{"formula": "H-transfer step from adsorbed CCHCH₂CC to the Ru(0001) surface, CCHCH₂CC* → CCHCHCC* + H*", "xc": "rev-vdW-DF2", "stretched C-H bond length in the TS geometry (bond breaking) [Å]": 1.56, "magnitude of the TS imaginary frequency with the slab atoms held fixed [cm⁻¹]": 888, "q_ads(TS), net Bader charge [e]": -1.19, "zero-point energy correction to the forward activation energy [eV]": -0.16}
{"formula": "3R-Nb₂CS₂", "case": "r2SCAN structure", "xc": "GGA-PBEsol", "remark": "without dispersion, so weakly bound layers or chains may lie too far apart", "G/A (ballistic) across (0001) [×10¹⁵ S/m²]": 0.136, "G/A (ballistic) across (101̄0) [×10¹⁵ S/m²]": 0.463, "G/A (ballistic) across (112̄0) [×10¹⁵ S/m²]": 0.470, "G/A (ballistic) across (101̄1) [×10¹⁵ S/m²]": 0.462}
{"formula": "gas-phase dissociative ionization e⁻ + AlEtCl → AlCl + C2H5⁺ + 2 e⁻", "xc": "ωB97M-V//ωB97X-D3(BJ)", "remark": "not checked against measurements", "thermodynamic threshold (T = 0 K) [eV]": 9.08}
{"formula": "P in place of one Ti atom 1.0 Å below the Si-terminated C49-TiSi2(021) surface", "case": "axes a < c < b, P relaxes off the site", "xc": "r2SCAN+rVV10 on rescaled rev-vdW-DF2 geometries", "remark": "the same calculation in rev-vdW-DF2 missed its lab check on pure metals; the real surface would probably be partly covered by its own adatoms; metastable, as the impurity lies lower away from the site", "substitution energy of P for Ti (P referenced to gas-phase PH₃ minus 3/2 H₂, Ti to solid Ti) [eV]": 2.71}